{"formula": "electron-impact ion-pair formation from gas-phase TiF4(CO) producing TiF4⁻ and CO⁺", "xc": "r2SCAN-D4//ωB97X-D3(BJ)", "remark": "not checked against measurements", "thermodynamic threshold energy at 0 K [eV]": 12.82}
{"formula": "gas-phase EI fragmentation pathway MoClBr3 + e⁻ → MoClBr2 + Br⁺ + 2e⁻", "xc": "ωB97M-V//ωB97X-D3(BJ)", "remark": "not checked against measurements", "thermodynamic threshold energy at 0 K [eV]": 14.35}
{"formula": "gas-phase dissociative electron attachment e⁻ + SiPhF3 → SiPhF2 + F⁻", "xc": "PBE0-D3(BJ)//ωB97X-D3(BJ)", "remark": "not checked against measurements", "thermodynamic threshold energy at 0 K [eV]": 3.50}
{"formula": "process AgS(g) + e⁻ → Ag⁺(g) + S(g) + 2e⁻", "xc": "r2SCAN-D4//ωB97X-D3(BJ)", "remark": "not checked against measurements", "thermodynamic threshold energy at 0 K [eV]": 10.23}
{"formula": "gas-phase dissociative electron attachment e⁻ + SiMe2Br → SiMeBr⁻ + CH3", "xc": "B2GP-PLYP-D3(BJ)//ωB97X-D3(BJ)", "remark": "not checked against measurements", "thermodynamic threshold energy at 0 K [eV]": 1.43}
{"formula": "gas-phase ion-pair formation e⁻ + Co(CO)2(NO)(CNMe) → Co(CO)(NO)(CNMe)⁻ + CO⁺ + e⁻", "case": "CNMe: methyl isocyanide", "xc": "r2SCAN-D4//ωB97X-D3(BJ)", "remark": "not checked against measurements; the double hybrid and the other functionals disagree", "thermodynamic threshold energy at 0 K [eV]": 14.23}
{"formula": "the gas-phase dissociative ionization e⁻ + W(CO)(PH3) → W(CO) + PH3⁺ + 2 e⁻", "xc": "PBE0-D3(BJ)//ωB97X-D3(BJ)", "remark": "not checked against measurements; a ground state's spin is unsure", "thermodynamic threshold energy at 0 K [eV]": 11.19}
{"formula": "LaI2⁻ formation by electron attachment to gas-phase LaI3 with loss of a neutral iodine atom", "xc": "CCSD(T)//ωB97X-D3(BJ)", "remark": "not checked against measurements", "thermodynamic threshold energy at 0 K [eV]": 2.18}
{"formula": "gas-phase ion-pair formation e⁻ + AcOEt → CH3C(O)OCH2⁺ + CH3⁻ + e⁻", "case": "parent molecule: ethyl acetate", "xc": "CCSD(T)//ωB97X-D3(BJ)", "remark": "not checked against measurements", "thermodynamic threshold energy at 0 K [eV]": 10.90}
{"formula": "gas-phase ion-pair formation e⁻ + GaMe(OH2) → Ga(OH2)⁺ + CH3⁻ + e⁻", "xc": "B2GP-PLYP-D3(BJ)//ωB97X-D3(BJ)", "remark": "not checked against measurements", "thermodynamic threshold energy at 0 K [eV]": 7.77}
{"formula": "gas-phase dissociative ionization e⁻ + PhNO2 → Ph⁺ + NO2 + 2 e⁻", "case": "parent molecule: nitrobenzene", "xc": "r2SCAN-D4//ωB97X-D3(BJ)", "thermodynamic threshold energy at 0 K [eV]": 11.09}
{"formula": "gas-phase dissociative electron attachment e⁻ + Mo(CO)(CNMe) → Mo(CO) + CNMe⁻ (as loosely held pieces)", "case": "CNMe: methyl isocyanide", "xc": "ωB97M-V//ωB97X-D3(BJ)", "remark": "not checked against measurements; a ground state's spin is unsure", "thermodynamic threshold energy at 0 K [eV]": 1.79}
{"formula": "gas-phase dissociative ionization e⁻ + Ru(C4H6) → Ru⁺ + 1,3-C4H6 + 2 e⁻", "case": "ligand: butadiene", "xc": "ωB97M-V//ωB97X-D3(BJ)", "remark": "not checked against measurements; unsure, as CCSD(T) disagrees; an atom's spin-orbit lowering may be too small", "thermodynamic threshold energy at 0 K [eV]": 9.19}
{"formula": "gas-phase EI fragmentation SnF(NH2)2 + e⁻ → [Sn(NH2)2]⁺ + F + 2e⁻", "xc": "CCSD(T)//ωB97X-D3(BJ)", "remark": "not checked against measurements", "thermodynamic threshold energy at 0 K [eV]": 11.66}
{"formula": "gas-phase dissociative electron attachment e⁻ + GeCl2(NMe3) → GeCl(NMe3) + Cl⁻", "xc": "r2SCAN-D4//ωB97X-D3(BJ)", "remark": "not checked against measurements", "thermodynamic threshold energy at 0 K [eV]": 0.60}
{"formula": "the gas-phase dissociative ionization e⁻ + ZnMe(OMe) → Zn(OMe)⁺ + CH3 + 2 e⁻", "xc": "r2SCAN-D4//ωB97X-D3(BJ)", "remark": "not checked against measurements", "thermodynamic threshold energy at 0 K [eV]": 11.50}